DFT results

monoclinic ScSe2 (space group C2/m, No. 12), (001) surface, d_slab = 10.4 Å by DFT (LDA) => ionisation energy 5.33 eV
Pd2S3 (space group Pmmn), sheet, 1 layer by HISS (remark: doubtful: this k-mesh is coarse for a metal) => ionisation energy 6.26 eV